Calculated properties

Ir (iridium) (Fm$\bar{3}$m), fluorine-oxygen complex with each atom occupying its own iridium vacancy in an off-centre position, 108-site supercell, 2.28 Å apart, on lattice sites 2.72 Å apart, sharing no host neighbours, F beside 2 Ir, O beside 3 Ir by r2SCAN => nearest O–Ir separation 1.99 Å, off-center displacement of O 1.18 Å
thermal atomic layer deposition of rhodium from Rh(cod)Cp and N$_{2}$H$_{4}$ on the Rh(100) surface, doses: 10 Pa for 2 s then 100 Pa for 10 s, with 5 s purges, cod: 1,5-cyclooctadiene by a mean-field microkinetic model on r²SCAN+rVV10//rev-vdW-DF2 (worse than guessing on published processes) (remark: this model missed its lab check; the model has no sink for the precursor's carbon, so any that stays limits growth; no growth of Rh, with solid C favoured; that may be false, as this functional puts deposition too far uphill) => net growth per cycle (GPC) of Rh at 100 °C 0.00 atoms/nm², net growth per cycle (GPC) of Rh at 200 °C 0.00 atoms/nm², net growth per cycle (GPC) of Rh at 300 °C 0.00 atoms/nm²
wz-Zn$_{0.67}$Mg$_{0.33}$O alloyed with Se at an anion fraction of 8.33%, stress-free, one quasi-random Zn32Mg16O44Se4 cell, uniform polarization reversal through the layered hexagonal structure by r2SCAN (remark: not checked against measurements) => polarization switching barrier 114.4 meV per formula unit, end-point energy difference of the switching path (final minus initial) at fixed dopant arrangement 7.3 meV per formula unit, P$_{s}$ = ΔP/2 along the c axis 78.4 μC/cm²
beta-gallium oxide, substitutional magnesium on the gallium site complexed with substitutional germanium on the gallium site ($\mathrm{Mg_{Ga}}$–$\mathrm{Ge_{Ga}}$), charge +1, spin 1/2, on the Ga site with 4 O at a mean 1.84 Å and the Ga site with 6 O at a mean 2.00 Å, about C1 symmetry, nucleus: Ga with 4 O at 1.82 to 1.91 Å, 3.27 Å from the atom with the most spin by HSE06 => N↑ − N↓ in the atom's Voronoi cell -0.004 electrons, s-orbital spin population in the atom's PAW sphere -0.002 electrons, N$_{p}$↑ − N$_{p}$↓ in the atom's PAW sphere -0.004 electrons, atomic d spin population ρ$_{d}$ (PAW sphere) 0.002 electrons
Pca2₁ ZrO$_{2}$ with 3.12% Al on cation sites and 1.56% Cl on anion sites, stress-free, one quasi-random Zr31AlO63Cl cell, single domain, axis 1 the long one and 3 along the polarization as counted from fluorite by HSE06 (remark: not checked against measurements) => piezoelectric stress constant e33 -1.64 C m⁻², piezoelectric stress constant e31 -2.50 C m⁻², piezoelectric stress constant e32 -2.00 C m⁻², piezoelectric stress constant e15 -0.44 C m⁻², piezoelectric stress constant e24 0.55 C m⁻²
β-Si$_{3}$N$_{4}$(10$\bar{1}$0) surface with NH$_{2}$ and NH densities of 4.5 and 4.5 per nm², after 1.5 HCl per nm² were adsorbed, 1.32 nm² cell by rev-vdW-DF2//r²SCAN+rVV10 => ΔV$_{vac}$ relative to the unmodified surface, referenced to the bulk-like potential in the slab interior 0.86 eV
hydroxyl-terminated α-Al$_{2}$O$_{3}$(0001) (15.3 μ-OH/nm²), band of the antisymmetric C-H stretch of CH3 bonded to Al (4 modes per cell) at the reacting site after the step O-SiMe3* + AlMe3 → O-AlMe2* + SiMe4 (earlier: SiMe3(NMe2) binds at O-H and loses NMe2 as HNMe2), 1.4 nm² cell by rev-vdW-DF2 (remark: not checked against measurements; the product may have lower forms) => surface-normal component of the infrared intensity per cell 30 km/mol
F on N's site near the interface of Al2O3 on GaN(0001), 4.7 Å into the GaN from interface 1, the Ga face, (0001), of GaN against Al2O3 by HISS (remark: one site in one model; a metastable level in HSE06; the same calculation in HSE06 missed its lab check) => ε(+2/+1) − E$_{VBM}$, GaN 3.27 eV, ε(+1/0) − E$_{VBM}$, GaN 2.90 eV
F on O's site in amorphous In-Ga-Zn oxide (In:Ga:Zn = 1:2:1), at an O site originally bonded to Ga at 1.84 Å, Zn at 1.92 Å, In at 2.10 Å by HISS (remark: a learned potential made the glass; not checked against measurements; one site in one model; includes a lasting rearrangement of the glass) => incorporation energy of ½F$_{2}$ into the O vacancy (initial charge 0, final charge +1, Fermi energy at the CBM, negative if exothermic) -4.98 eV
reactant complex of the gas-phase abstraction Cu(P(CH3)3)(acac) + NH2 → Cu(CH3C(O)CHC(CH2)O)(P(CH3)3) + NH3, doublet; acac: acetylacetonate by ωB97X-D3(BJ) => molar entropy at 298 K and 1 bar referenced to the isolated reactants -154.4 J/(mol K), r_Cu–N (extra reactant–reactant bond) 1.89 Å, bond order (Mayer) of the additional Cu···N bonding interaction between the reactants 0.87, sum of Hirshfeld atomic charges Σq over the fragment from reactant 1 0.35 e, α minus β electron population on the first reactant's atoms 0.78
interstitially incorporated Mo in amorphous TeO$_{2}$, charge 0, mean over cells by r2SCAN (remark: not checked against measurements; a learned potential made the glass; a saddle is unconfirmed; a lower path may be missing) => E$_{m}$ (10 Å, from lowest-energy site) 4.83 eV
rutile titanium dioxide, substitutional gold on the titanium site ($\mathrm{Au_{Ti}}$), net spin 0 μB at charge -1 and 1 μB at charge -2 by HISS + one-dimensional multiphonon theory with HSE06 coupling (remark: depends on the cell's size; a lower state was found; from an extrapolated curve; such values missed their lab check badly, and real capture can be far faster) => direct nonradiative multiphonon electron capture cross section at room temperature, initial charge state -1 9.7e-15 cm²
SiH$_{3}$CH$_{3}$* scission to SiH$_{2}$CH$_{3}$* + H* over Ni-terminated δ-phase Ni$_{2}$Si (100) (lattice axes b < a < c) carrying 7.6 preadsorbed CH$_{3}$ per nm², 1.05 nm² cell by harmonic transition-state theory on RPBE//rev-vdW-DF2 (remark: the layer rearranges into a higher form than its reference, and a lower one may exist; the search may have missed a lower arrangement of the layer; getting through the layer probably has a higher barrier; the reactant is unbound in this method, so this means little) => base-10 logarithm of the forward reaction rate constant in s⁻¹ at 200 °C -6.3, base-10 logarithm of the forward reaction rate constant in s⁻¹ at 300 °C -3.5, base-10 logarithm of the forward reaction rate constant in s⁻¹ at 400 °C -1.5
α-AlF$_{3}$(01$\bar{1}$2) + 1 AlF$_{3}$, ligand transfer F* + SiI(CH3)3 → I* + SiF(CH3)3, which hands I to the added Al atom (originally bonded to 5 F), 1.92 nm² cell by RPBE//r²SCAN+rVV10 (remark: r2SCAN+rVV10 missed its lab check on barriers; a higher saddle may lie on the way; a lower path may exist; the barrier may be largely the molecule's release from another site) => intrinsic barrier from the adsorbed state 1.94 eV, apparent activation barrier relative to the separated reactants 1.97 eV, reverse activation energy from the adsorbed products 1.67 eV
gaseous RhCp(PMe3), name: (cyclopentadienyl)(trimethylphosphine)rhodium by G0W0@ωB97X-D3(BJ)//ωB97X-D3(BJ) (remark: not checked against measurements; a ground state's spin is unsure) => binding energy of occupied level 19, counted from the highest, with levels of like energy grouped 13.8 eV, binding energy of occupied level 20, counted from the highest, with levels of like energy grouped 14.3 eV, binding energy of occupied level 21, counted from the highest, with levels of like energy grouped 15.0 eV, binding energy of occupied level 22, counted from the highest, with levels of like energy grouped 15.4 eV, binding energy of occupied level 23, counted from the highest, with levels of like energy grouped 17.0 eV, binding energy of occupied level 24, counted from the highest, with levels of like energy grouped 17.4 eV
shorted Hf$_{0.5}$Zr$_{0.5}$O$_{2}$ FeCAP (Pca21 phase, (001) orientation) with RuAl(110) on both sides, 8 cation planes thick, ordered alloy, CsCl-type RuAl strained to fit the film, abrupt single-domain model, polarization counted from cubic fluorite, with 1 O added for each outermost cation at its top interface by r²SCAN+rVV10 (remark: not checked against measurements; an electrode reconstructed) => change in mean electron barrier of both interfaces on polarization reversal (P$_{up}$ − P$_{down}$) -0.15 eV, up-polarity energy with respect to down polarity -0.29 J/m2, top-electrode voltage needed to cancel the built-in energy bias between the two polarities, to first order 0.26 V
reaction CH$_{3}$C(O)OOH(aq) + Si(OH)$_{3}$(Ge(GeH$_{3}$)$_{3}$)(aq) → CH$_{3}$COOH(aq) + Si(OH)$_{3}$(OGe(GeH$_{3}$)$_{3}$)(aq), undissociated molecules at 1 mol/L in pure water, no explicit solvent by ωB97M-V/SMD//B3LYP-D4 (remark: checked against only a few measurements) => Gibbs free energy of reaction at 25 °C -454.4 kJ/mol, electronic reaction energy -461.3 kJ/mol
MgO (magnesium oxide), substitutional technetium on the magnesium site ($\mathrm{Tc_{Mg}}$), charge 0, spin 1/2, about D4h symmetry, nucleus: Mg with 6 O at 2.09 to 2.12 Å, 2.99 Å from the atom with the most spin, mean of 4 alike by PBEsol on HSE06 geometries (remark: the isotropic part lacks core polarization) => ²⁵Mg isotropic hyperfine coupling constant -0.97 MHz, b(²⁵Mg) = (A∥ − a)/2 -0.17 MHz
cubic yttrium oxide (Ia$\bar{3}$), oxygen self-interstitial ($\mathrm{O_{i}}$), charge +2, C1 symmetry, atom: the defect's O, with 2 O and 3 Y as neighbours by r2SCAN => on-site force constant along the stiffest axis (all other atoms fixed) 27.1 eV/Å², middle eigenvalue of the on-site force-constant matrix with all other atoms held fixed 14.2 eV/Å², lowest eigenvalue of the single-atom Hessian (all other atoms frozen) 3.37 eV/Å²
single adatom of In at a step of type A (square microfacet) on Hf(0001) by PBEsol (remark: the same calculation in r2SCAN+rVV10 missed its lab check on metal adatoms) => adatom adsorption energy at the lower step edge, referenced to the isolated atom (negative if bound) -3.743 eV
Sr-W co-doped m-HfO$_{2}$ (P21/c), 3.12 cat% Sr and 3.12 cat% W, stress-free, one quasi-random Hf30SrWO64 cell by r²SCAN+rVV10 (remark: not checked against measurements) => B$_{H}$ 176 GPa, Hill average of the shear modulus, μ$_{H}$ 100 GPa
baddeleyite-type hafnium oxide, substitutional lutetium on the hafnium site complexed with substitutional aluminum on the hafnium site ($\mathrm{Lu_{Hf}}$–$\mathrm{Al_{Hf}}$), charge -2, atom: Lu with 7 O at 2.14 to 2.41 Å, part of the defect by PBEsol ΔSCF on r²SCAN geometries (remark: such values missed their lab check, which had only other elements) => Lu 4d XPS chemical shift vs. Lu on the Hf site (q = -1) 0.01 eV
reaction SiF$_{3}$-OAl(OH)$_{2}$(H$_{2}$O) + HF$_{2}$⁻ (aqueous Si–O cleavage, Al silicate cluster model), 3 further explicit waters, etchant at 1 mol/L, an alternative to the lowest path found, associative path by r²SCAN-D4/SMD//B3LYP-D4 (remark: this method missed its lab check; the metal has fewer neighbors than in many solids, so may react far more easily than its film; the metal may hold too few waters; forms with a further bridge, which can be much lower, were left out) => effective activation Gibbs energy at 25 °C (maximum rise above the lowest preceding minimum, reactants included) 49.9 kJ/mol
bulk PdCl2 (Pnnm), etch reaction PdCl2(s) + HBr(g) → PdClBr(g) + HCl(g) by r²SCAN+rVV10 (remark: another spin state is close in energy) => overall energy of reaction per atom etched 2.66 eV
a-InGaO (In:Ga = 1:2), Ga atom (bonded to 5 O; to 4 O without the defect; 2.63 Å from the defect) at an O vacancy (charge +2; the missing O was bonded to 3 Ga; nearest metals Ga at 1.9 Å, Ga at 2.2 Å, Ga at 2.6 Å, In at 2.8 Å and Ga at 3.1 Å) by LAK on r²SCAN geometries (remark: such values missed their lab check; a learned potential made the glass; includes a lasting rearrangement of the glass; the sign means little, as η is near 1) => ⁷¹Ga C_Q 16.1 MHz
Au (gold) (Fm$\bar{3}$m), suspended (111)-oriented film, 0.71 nm in thickness,, 3 atomic layers, with 6.8 N atoms/nm² adsorbed in an ordered layer on the top face, 300 K, current along [1-21] by PBEsol + non-self-consistent spin-orbit coupling on rescaled r²SCAN geometries (remark: not checked against measurements) => width-normalised ballistic conductance for a chemical potential shift of -0.2 eV 5.63 G₀/nm, width-normalised ballistic conductance for a chemical potential shift of -0.1 eV 5.77 G₀/nm, width-normalised ballistic conductance for a chemical potential shift of +0.1 eV 5.06 G₀/nm, width-normalised ballistic conductance for a chemical potential shift of +0.2 eV 4.45 G₀/nm
CuAu-I ordered GaInAs$_{2}$, substitutional tellurium on the arsenic site complexed with substitutional beryllium on the gallium site ($\mathrm{Te_{As}}$–$\mathrm{Be_{Ga}}$), In and Ga in alternate (001) planes (the real alloy is mostly random), charge 0, Cs symmetry, local vibrational mode: the 2nd highest of 3 by r2SCAN => KE(defect Be)/KE(mode) 0.93, proportion of the vibrational mode's kinetic energy carried by an As neighbour 2.30 Å away from the Be of the defect (greater share of 2 such neighbours) 0.03, proportion of the vibrational mode's kinetic energy carried by an As neighbour 2.30 Å away from the Be of the defect (lesser share of 2 such neighbours) 0.03, inclination to the c axis of the motion of the beryllium atom in the defect 89 °
lanthanum at the Σ5 (210)[001] symmetric tilt grain boundary in bcc molybdenum, one solute atom per 0.89 nm² by RPBE (remark: only its sign in r2SCAN was checked against measurements) => ΔW$_{sep}$ per solute atom (Rice-Wang), as-cleaved solute site, negative for embrittlement -1.79 eV
AuAl$_{2}$ (purple plague) (Fm$\bar{3}$m), argon interstitial ($\mathrm{Ar_{i}}$), most stable site, Ar taken from Ar gas by PBEsol on rescaled r²SCAN geometries (remark: not checked against measurements) => heat of solution without zero-point correction 5.74 eV, dissolution energy with r2SCAN zero-point correction 5.78 eV
bare Ru(0001), band of the N-C stretch of CH3 bonded to N (mixed with the N-C stretch of CH2 bonded to N and Ru; one mode per cell) at the reacting site after the step NMe2* → MeN=CH2* + H* (earlier: NMe2 is adsorbed alone), 1.0 nm² cell by PBEsol (remark: such values missed their lab check in r2SCAN+rVV10; the product may have lower forms) => harmonic vibrational frequency 1106 cm-1
wurtzite AlN alloyed with In and La at 12.5% and 12.5% of the cation sites, respectively, stress-free, one quasi-random Al36In6La6N48 cell, uniform polarization reversal through the layered hexagonal structure by r2SCAN (remark: not checked against measurements) => polarization switching barrier 310.7 meV per formula unit, end-point energy difference of the switching path (final minus initial) at fixed dopant arrangement 5.8 meV per formula unit, P$_{s}$ = ΔP/2 along the c axis 120.7 μC/cm²
B1-phase AlN with Ga occupying 4.17% and La occupying 4.17% of cation sites, stress-free, one quasi-random Al44Ga2La2N48 cell by r²SCAN+rVV10 => average Bader charge of Al 2.53 e, average Bader charge of La 1.76 e, average Bader charge of Ga 1.76 e, average Bader charge of N -2.47 e